First-principles data

Calculations on thermal atomic layer deposition of Mo on Mo(110) from MoBr4 and SiH(CH3)3, with MoBr4 dosed first (doses: 10 Pa for 2 s then 100 Pa for 10 s, with 5 s purges) with a mean-field microkinetic model on rev-vdW-DF2 (worse than guessing on published processes) (remark: this model missed its lab check; saturation is unsure, as dense layers rebuild the surface; no growth of Mo, with solid C favoured; that may be false, as this functional puts deposition too far uphill; not yet steady) yield a net Mo loading per cycle at T = 100 °C of 0.00 atoms/nm².
With a mean-field microkinetic model on optB88-vdW//rev-vdW-DF2 (worse than guessing on published processes), we obtain for Mo3Si thermal ALD with alternating MoBr4 and SiH2I2 pulses, MoBr4 first, on Si-terminated Mo3Si(110) (doses: 10 Pa for 2 s then 100 Pa for 10 s, with 5 s purges) (remark: this model missed its lab check; growth from the precursor alone may be false; some by-products' volatility is assumed; self-limited growth, off the film's composition) a net Mo loading per cycle at T = 100 °C of 4.7 atoms/nm² and a net Si loading per cycle at T = 100 °C of 9.4 atoms/nm².
Calculations on thermal ALD of MoSi2 on Si-terminated hexagonal MoSi2(10-11) from MoCl5, then SiH4, then H2 (doses: 10 Pa for 2 s then 100 Pa for 10 s then 100 Pa for 10 s, with 5 s purges) with a mean-field microkinetic model on r2SCAN+rVV10//rev-vdW-DF2 (worse than guessing on published processes) (remark: this model missed its lab check; some by-products' volatility is assumed; saturation is unsure, as dense layers rebuild the surface; no growth of MoSi2; that may be false, as this functional puts deposition too far uphill) yield a net Mo loading per cycle at T = 100 °C of 0.00 atoms/nm² and a net Si loading per cycle at T = 100 °C of 0.00 atoms/nm².